* Ga4PAs3 [Pmm2, #25]: DFT-PBEsol average electron effective mass 0.05 m_e; vs observed: GaP0.25As0.75 (alloy, F-43m): electron mass 0.15 m_e (5.7e+18 carriers per cm³, 300 K, n-type, reflectivity and Faraday rotation)
* HgZn3Se4 [Pm, #6], (010) biaxial strain, ε = -1.5%: DFT-PBEsol average electron effective mass 0.06 m_e
* NbTaLiNaO6 [R3, #146]: DFT-r2SCAN average electron effective mass 1.39 m_e
* Na3F2Cl [C2/m]: DFT-PBE average electron effective mass 0.50 m_e
* Ba2TiSnO6 [P4/mmm], +2% biaxial strain in the (110) plane, other dimensions held: SCAN average electron effective mass 0.38 m_e
* Al8P3As5 [R3m, #160], (0001) biaxial strain, ε = -1%: DFT-PBEsol average electron effective mass 0.32 m_e
* SnSi4C5 [Cm]: GFN1-xTB (tight binding) (remark: doubtful) average electron effective mass 0.42 m_e
* zinc silicon nitride [P3m1, #156]: PBEsol+D3(BJ)+SOC average electron effective mass 0.24 m_e
* RbAsF6 [R-3]: DFT-PBEsol average electron effective mass 0.92 m_e
* 6H-ZnS [P63mc], -3% biaxial strain in the (0001) plane: DFT-PBE average electron effective mass 0.18 m_e; vs observed: unstrained ZnS (phase not stated): electron mass 0.28 m_e (300 K)
* NbTaNa2O6 [R3, #146]: DFT-PBE average electron effective mass 0.72 m_e
* Al2PAs [Cm, #8]: vdW-DF (remark: doubtful) average electron effective mass 0.34 m_e
* B1 magnesium sulphide, (001) biaxial strain, ε = -2%: WC average electron effective mass 0.35 m_e
* Cd2I3Cl [R-3m, #166], (0001) biaxial strain, ε = +0.8%: r2SCAN+D3(BJ) average electron effective mass 0.45 m_e
* Cu2TaNbO6 [R3]: PBE+U average electron effective mass 0.73 m_e
* Zn3MgO4 [Pm, #6], biaxially strained by +1.5% in the (010) plane, cell otherwise fixed: DFT-r2SCAN average electron effective mass 0.24 m_e
* GaSc4N5 [R-3m, #166]: DFT-PBE average electron effective mass 0.31 m_e
* ZnMgO2 [R3m, #160], (10-10) biaxial strain, ε = -2.25%: DFT-PBEsol average electron effective mass 0.24 m_e
* SiO2 [Fd-3m], +3.6% uniaxial strain along [001]: GLLB-SC average electron effective mass 0.62 m_e; vs observed: SiO2 (amorphous): electron mass 0.5 m_e (film, tunnelling effective mass, thermally grown thin oxide, Fowler-Nordheim tunnelling)
* calcium titanium oxide [Pm-3m, #221], at the lattice parameters of PbTiO3: GLLB-SC average electron effective mass 0.78 m_e
* aluminium tantalate [P21, #4]: DFT-PBEsol average electron effective mass 2.26 m_e
* GaIn3Se3S [P3m1, #156], (0001) biaxial strain, ε = -1.5%: DFT (LDA) average electron effective mass 0.09 m_e
* cubic perovskite calcium tin oxide: GLLB-SC average electron effective mass 0.27 m_e
* silicon carbide [P3m1, #156], (10-10) biaxial strain, ε = +1.5%: GFN1-xTB (tight binding) average electron effective mass 0.62 m_e; vs observed: unstrained SiC (α, wurtzite, P63mc): electron mass 0.6 m_e